reaction Cu(hfac)2* → Cu(hfac)* + hfac* on Al/Cu-terminated θ-CuAl2(101), hfac: hexafluoroacetylacetonate
functional: optB88-vdW//rev-vdW-DF2
remark: the same calculation in rev-vdW-DF2 missed its lab check; a bond is so stretched that an adsorbate may be little more than its pieces; the program warned about an electronic state; it probably has a faster way to split; no saddle was found on the path; further bonds break past the saddle; the top lies below the separated reactants or products
forward barrier on the proposed reaction coordinate, measured from the adsorbed reactant: -0.12 eV

fragmentation of surface-bound SiH$_{3}$N(CH$_{3}$)$_{2}$ into N(CH$_{3}$)$_{2}$ and SiH$_{3}$ adsorbates on Si-terminated CoSi$_{2}$(111) after preadsorption of 9.0 × 10¹⁴ Cl atoms/cm², cell cross-section 1.12 nm^2
functional: RPBE//rev-vdW-DF2
remark: the surface itself rearranges; the layer rearranges into a higher form than its reference, and a lower one may exist; may include a further rebuilding of the surface; a lower path may have been missed; no saddle, and the path may rise further; the reactant is unbound in this method, so this means little
forward barrier on the proposed reaction coordinate, measured from the adsorbed reactant: 3.03 eV

Mo(acac)3(ads) → Mo(acac)2(ads) + acac(ads) on acac-precovered Mo(110) (1.1 acac/nm²), 1.75 nm² cell, acac: acetylacetonate
functional: r²SCAN+rVV10//rev-vdW-DF2
remark: the same calculation in rev-vdW-DF2 missed its lab check on clean surfaces' barriers; the layer rearranges into a higher form than its reference, and a lower one may exist; the barrier may be far too high, as the path may not begin at the reactant's lowest pose; close to its periodic image, so may depend on the cell's size; the search may have missed a lower arrangement of the layer; no saddle, and the path may rise further
forward barrier on the proposed reaction coordinate, measured from the adsorbed reactant: 0.49 eV

decomposition of surface-bound BH$_{2}$F to surface-bound BHF and hydrogen adatom on Rh(100)
functional: optB88-vdW//rev-vdW-DF2
remark: the same calculation in rev-vdW-DF2 missed its lab check; no saddle, as the path falls straight to the products; further bonds break past the saddle
forward barrier on the proposed reaction coordinate, measured from the adsorbed reactant: 0.00 eV
E$_{max}$(proposed path) − E(gas-phase reactant): -0.14 eV

reaction HfCp(NH)Cl* → Hf(HCl)CpN* on Hf/N-terminated HfN(100)
functional: r²SCAN+rVV10//rev-vdW-DF2
remark: the same calculation in rev-vdW-DF2 missed its lab check; probably too high; no saddle, and the path may rise further; a reactant or product has no intact minimum
forward barrier on the proposed reaction coordinate, measured from the adsorbed reactant: 3.86 eV

reaction AlH3(N(CH3)3)* → AlH3* + N(CH3)3* on Al-terminated RuAl(100) precovered with 5.6 Cl per nm², cell cross-section 1.07 nm^2
functional: RPBE//rev-vdW-DF2
remark: the search may have missed a lower arrangement of the layer; no saddle, and the path may rise further
forward barrier on the proposed reaction coordinate, measured from the adsorbed reactant: 0.87 eV
E$_{max}$(proposed path) − E(gas-phase reactant): -1.15 eV

O$_{3}$* → O$_{2}$* + O* step on the (10$\bar{1}$5) facet of Ru precovered with 2.2 TMM per nm², 1.35 nm² cell, tmm: trimethylenemethane
functional: optB88-vdW//rev-vdW-DF2
remark: the same calculation in rev-vdW-DF2 missed its lab check on clean surfaces' barriers; an adsorbed state may be short-lived; it may split as it lands; the layer has a lower arrangement that the search missed; the layer rearranges into a higher form than its reference, and a lower one may exist; the search may have missed a lower arrangement of the layer; the barrier may be far too high, as the top wasn't joined to the reactant; no saddle, as the path falls straight to the products; further bonds break past the saddle
forward barrier on the proposed reaction coordinate, measured from the adsorbed reactant: 0.81 eV

the reaction Ni(CH2CHCH2)(Cp)* → Ni(CH2CHCH2)* + (Cp)* on Ni-terminated δ-Ni2Si(100) (axes b < a < c) precovered with 5.7 CH3 per nm², 1.05 nm² cell
functional: RPBE//rev-vdW-DF2
remark: the layer rearranges into a higher form than its reference, and a lower one may exist; no saddle, and the path may rise further; the reactant is unbound in this method, so this means little
forward barrier on the proposed reaction coordinate, measured from the adsorbed reactant: 1.16 eV

surface Al(CH$_{3}$)$_{2}$ splitting into Al(CH$_{3}$) and CH$_{3}$, all adsorbed, on Al/Rh-terminated RhAl(110) precovered with 8.9 C per nm², cell cross-section 1.01 nm^2
functional: RPBE//rev-vdW-DF2
remark: the surface itself rearranges; the layer rearranges into a lower form than its reference; the layer has a lower arrangement that the search missed; counts from the reactant's rearranged layer; the top may be too high, as its layer is in a higher form than the reactant's; may include a further rebuilding of the surface; the layer is metastable; no saddle, and the path may rise further
forward barrier on the proposed reaction coordinate, measured from the adsorbed reactant: 0.21 eV
proposed-path peak energy vs. separately adsorbed products: 0.90 eV

reaction Ni(iPr-dad)* → Ni* + iPr-dad* on Al-terminated Ni2Al3(10-11), iPr-dad: 1,4-diisopropyl-1,4-diazabutadiene
functional: RPBE//rev-vdW-DF2
remark: the barrier may be far too high, as the top wasn't joined to the reactant; no saddle, as the path falls straight to the products
forward barrier on the proposed reaction coordinate, measured from the adsorbed reactant: 0.55 eV

the reaction AlH* → Al* + H* on Pt(111)
functional: rev-vdW-DF2
remark: this method missed its lab check; no saddle, as the path falls straight to the products
forward barrier on the proposed reaction coordinate, measured from the adsorbed reactant: 0.21 eV

the reaction Al(N(CH3)2)2(acac)* → Al(N(CH3)2)2* + acac* on Al/Cu-terminated η2-CuAl(001) (axes b < c < a), acac: acetylacetonate
functional: RPBE//rev-vdW-DF2
remark: no saddle, and the path may rise further
forward barrier on the proposed reaction coordinate, measured from the adsorbed reactant: 1.08 eV
E$_{max}$(proposed path) − E(gas-phase reactant): 0.36 eV

the reaction AlH3(N(CH3)3)* → AlH2(N(CH3)3)* + H* on Al/Sc-terminated Al3Sc(111) precovered with 3.0 (Cp) per nm², 2.03 nm² cell
functional: RPBE//rev-vdW-DF2
remark: the surface itself rearranges; may include a further rebuilding of the surface; no saddle, as the path falls straight to the products; the top lies below the separated reactants or products
forward barrier on the proposed reaction coordinate, measured from the adsorbed reactant: -0.02 eV
E$_{max}$(proposed path) − E(gas-phase reactant): -0.03 eV

SiClF$_{2}$(ads) → SiClF(ads) + F(ads) on Ti$_{5}$Si$_{3}$(0001) with mixed Si/Ti termination
functional: RPBE//rev-vdW-DF2
remark: the program warned about an electronic state; no saddle was found on the path
forward barrier on the proposed reaction coordinate, measured from the adsorbed reactant: 0.49 eV

reaction IrCp(CO)2* → Ir(CO)2* + (Cp)* on Ir(111) precovered with 5.6 NH per nm², cell cross-section 1.61 nm^2
functional: RPBE//rev-vdW-DF2
remark: the layer rearranges into a lower form than its reference; the layer has a lower arrangement that the search missed; the barrier may be too high, as the path starts above the reactants' lowest state; counts from the reactant's rearranged layer; the top may be too high, as its layer is in a higher form than the reactant's; the search may have missed a lower arrangement of the layer; no saddle was found on the path
forward barrier on the proposed reaction coordinate, measured from the adsorbed reactant: 2.36 eV

reaction Al(C2H5)(Cp)* → Al(Cp)* + C2H5* on Al-terminated D023-ZrAl3(110)
functional: RPBE//rev-vdW-DF2
remark: no saddle, as the path falls straight to the products; the top lies below the separated reactants or products
forward barrier on the proposed reaction coordinate, measured from the adsorbed reactant: -0.03 eV

the reaction SiHCl3* → SiCl3* + H* on Si-terminated C54-TiSi2(111) precovered with 1.7 C6H6 per nm², 1.82 nm² cell
functional: optB88-vdW//rev-vdW-DF2
remark: the same calculation in rev-vdW-DF2 missed its lab check on clean surfaces' barriers; an adsorbed state may be short-lived; no saddle, as the path falls straight to the products
forward barrier on the proposed reaction coordinate, measured from the adsorbed reactant: 0.04 eV

reaction AlH2(Cp)* → AlH2* + (Cp)* on Al-terminated NiAl(100)
functional: rev-vdW-DF2
remark: this method missed its lab check; an adsorbate's ring lies on the surface, and has nearly left its metal; the barrier may be far too high, as the top wasn't joined to the reactant; no saddle, as the path falls straight to the products
forward barrier on the proposed reaction coordinate, measured from the adsorbed reactant: 0.46 eV